First-principles data

- Au1 Br6 Cs2 Cu1 in I4/mmm, (100) surface plane, 11.3 Å thick film: HISS+SOC electron affinity 4.94 eV